First-principles data

monoclinic AlGaInP$_3$(010) slab (Cm), 7.9 Å thin film by DFT (PBEsol) => mean distance to the nearest neighbour 2.367 Å, distance between the film's outermost nuclei 6.472 Å, shortest distance between two atoms 2.317 Å
orthorhombic ordered Mg$_{0.75}$Zn$_{0.25}$O (Pmm2), N incorporated on the O sublattice (N$_{O}$) (site 4 of 4), 1 of 16 replaced by SevenNet-l3i5 (machine-learned potential) => substitution energy 4.95 eV
SnGeO4, (010) film, about 7 Å thick (on the ordered crystal's own axes) by DFT (PBE) => calculated smallest direct gap 1.102 eV
beta-Ga$_2$O$_3$(110) slab (C2/m), 12.0 Å thin film by PBE0@PBE (remark: doubtful: the cells may differ in a second way, such as a distortion that only some of them made, so their differences needn't come from the stated change) => ionization energy 8.59 eV
KLaTi2O6 (I-42m), (100) surface, 10.9 Å film by DFT (PBEsol) => ionization energy 6.20 eV
Hf$_4$SeS$_3$Te$_4$, 2D form by hybrid DFT (HSE06) => calculated band gap 0.30 eV
orthorhombic ordered Mg$_{0.2}$Hg$_{0.8}$Te (F222), Ga incorporated on the Hg sublattice (Ga$_{Hg}$) (site 1 of 2), 1 of 12 replaced by DFT (r2SCAN) (remark: doubtful: it includes the strain energy of another functional's geometry) => substitution energy 0.19 eV
rhombohedral ordered Ga$_{0.25}$Al$_{0.75}$Sb(11-20) slab (R3m), 4.4 Å thin film by BLYP+D3 (remark: doubtful: it includes the strain energy of another functional's geometry) => surface energy 0.59 J/m²
monoclinic ordered Zr$_{0.5}$Ti$_{0.5}$Si(010) slab (P2$_1$/m), 3.7 Å thin film by DFT (PBE) => mean distance to the nearest neighbour 2.538 Å, distance between the film's outermost nuclei 2.107 Å, shortest distance between two atoms 2.398 Å
SnGe2Se2Te (P3m1) by DFT (PBE) (remark: doubtful) => hole mass (harmonic mean over directions) 0.238 m_e
Si5Ge3 (P-43m) by DFT (PBE) => lattice constant a 5.565 Å
Zn$_2$HfSnO$_6$ (R3) by SevenNet-0 (machine-learned potential) => formation energy -2.11 eV per atom